Simulation summary

r2SCAN run on F at the Σ5 (310)[001] symmetric tilt grain boundary in bcc Ta, most stable interstitial site, one solute atom per 1.04 nm² (remark: this method missed its lab check) finished: segregation energy from interstitial solution in bulk tantalum (negative when the solute is bound) = -1.05 eV